Calculated properties

At the ωB97M-V//ωB97X-D3(BJ) level, the gas-phase dissociative ionization e⁻ + Pt(MeCp)Me3 → PtMe3⁺ + MeCp + 2 e⁻ (remark: not checked against measurements) shows a 0 K thermochemical threshold energy of 9.84 eV.

At the r2SCAN-D4//ωB97X-D3(BJ) level, gas-phase negative ion formation via e⁻ + MoCl2I → MoClI + Cl⁻ (remark: not checked against measurements) shows a 0 K thermochemical threshold energy of 0.44 eV.

According to ωB97M-V//ωB97X-D3(BJ), the gas-phase dissociative ionization e⁻ + GeHMe2Cl → GeHMe2⁺ + Cl + 2 e⁻ (remark: not checked against measurements) has a 0 K thermochemical threshold energy of 11.07 eV.

According to B2GP-PLYP-D3(BJ)//ωB97X-D3(BJ), the gas-phase dissociative ionization e⁻ + InMeI → InI + CH3⁺ + 2 e⁻ (remark: not checked against measurements) has a 0 K thermochemical threshold energy of 10.32 eV.

At the CCSD(T)//ωB97X-D3(BJ) level, the gas-phase dissociative electron attachment e⁻ + BMe2I → BMe2 + I⁻ (remark: not checked against measurements) shows a 0 K thermochemical threshold energy of 0.72 eV.

According to r2SCAN-D4//ωB97X-D3(BJ), H-atom loss on electron ionization of gaseous RhH(PF3)3 (products: Rh(PF3)3⁺ + H + 2 e⁻) (remark: not checked against measurements) has a 0 K thermochemical threshold energy of 10.47 eV.

At the B2GP-PLYP-D3(BJ)//ωB97X-D3(BJ) level, the gas-phase dissociative electron attachment e⁻ + nBuSH → CH3CH2CH2CH2S + H⁻ (parent molecule: 1-butanethiol) (remark: not checked against measurements) shows a 0 K thermochemical threshold energy of 3.05 eV.

According to B2GP-PLYP-D3(BJ)//ωB97X-D3(BJ), the gas-phase dissociative ionization e⁻ + InH(OiPr) → InH + OiPr⁺ (rearranged) + 2 e⁻ (remark: not checked against measurements) has a 0 K thermochemical threshold energy of 7.55 eV.

According to B2GP-PLYP-D3(BJ)//ωB97X-D3(BJ), the gas-phase dissociative electron attachment e⁻ + SiMe2(OiPr) → SiMe2 + OiPr⁻ (remark: not checked against measurements) has a 0 K thermochemical threshold energy of 2.14 eV.

According to CCSD(T)//ωB97X-D3(BJ), the gas-phase dissociative ionization e⁻ + TiCl(OEt) → TiCl + OEt⁺ (rearranged) + 2 e⁻ (remark: not checked against measurements) has a 0 K thermochemical threshold energy of 11.44 eV.

At the r2SCAN-D4//ωB97X-D3(BJ) level, the gas-phase dissociative electron attachment e⁻ + Zn(CH2Ph)Cl → ZnCl + CH2Ph⁻ (remark: not checked against measurements) shows a 0 K thermochemical threshold energy of 1.62 eV.

At the PBE0-D3(BJ)//ωB97X-D3(BJ) level, the gas-phase dissociative electron attachment e⁻ + Bi(NH2)2 → Bi(NH2) + NH2⁻ (remark: not checked against measurements) shows a 0 K thermochemical threshold energy of 1.39 eV.

At the r2SCAN-D4//ωB97X-D3(BJ) level, gas-phase dissociative attachment (e + Si(CF3)Cl3 → CF3 + SiCl3⁻) (remark: not checked against measurements) shows a 0 K thermochemical threshold energy of 0.60 eV.

According to PBE0-D3(BJ)//ωB97X-D3(BJ), the gas-phase dissociative ionization e⁻ + MoCp(CO)3 → MoCp(CO)2 + CO⁺ + 2 e⁻ (remark: not checked against measurements) has a 0 K thermochemical threshold energy of 16.18 eV.

According to r2SCAN-D4//ωB97X-D3(BJ), the gas-phase dissociative electron attachment e⁻ + InMeI → InMe + I⁻ (remark: not checked against measurements) has a 0 K thermochemical threshold energy of -1.12 eV.

According to B2GP-PLYP-D3(BJ)//ωB97X-D3(BJ), H-atom loss on electron ionization of gaseous CuH2 (products: CuH⁺ + H + 2 e⁻) (remark: not checked against measurements) has a 0 K thermochemical threshold energy of 10.59 eV.

At the ωB97M-V//ωB97X-D3(BJ) level, the gas-phase ion-pair formation e⁻ + CFClBr → CClBr⁺ + F⁻ + e⁻ (remark: not checked against measurements) shows a 0 K thermochemical threshold energy of 9.83 eV.

At the PBE0-D3(BJ)//ωB97X-D3(BJ) level, the gas-phase reaction e + InF2(NH2) → NH2⁺ + InF2 + 2e (remark: not checked against measurements) shows a 0 K thermochemical threshold energy of 13.85 eV.

According to PBE0-D3(BJ)//ωB97X-D3(BJ), the gas-phase electron-impact dissociative ionization TeCl2 + e⁻ → Cl⁺ + TeCl + 2e⁻ (remark: not checked against measurements) has a 0 K thermochemical threshold energy of 15.54 eV.

At the ωB97M-V//ωB97X-D3(BJ) level, the gas-phase ion-pair formation e⁻ + CHF2 → CF2⁺ + H⁻ + e⁻ (remark: not checked against measurements) shows a 0 K thermochemical threshold energy of 13.25 eV.

According to ωB97M-V//ωB97X-D3(BJ), the gas-phase dissociative electron attachment e⁻ + NHSiMe3 → (CH3)2SiNH⁻ + CH3 (parent molecule: trimethylsilylaminyl radical) (remark: not checked against measurements) has a 0 K thermochemical threshold energy of 1.83 eV.

At the ωB97M-V//ωB97X-D3(BJ) level, the gas-phase ion-pair formation e⁻ + ZrCl2(OEt) → ZrCl2⁻ + OEt⁺ (rearranged) + e⁻ (remark: not checked against measurements) shows a 0 K thermochemical threshold energy of 9.95 eV.

At the CCSD(T)//ωB97X-D3(BJ) level, the gas-phase dissociative electron attachment e⁻ + AsHMe2 → AsHMe + CH3⁻ (remark: not checked against measurements) shows a 0 K thermochemical threshold energy of 2.63 eV.

According to ωB97M-V//ωB97X-D3(BJ), the reaction TaHF2(g) + e⁻ → TaHF⁻(g) + F(g) (remark: not checked against measurements; a ground state's spin is unsure) has a 0 K thermochemical threshold energy of 5.76 eV.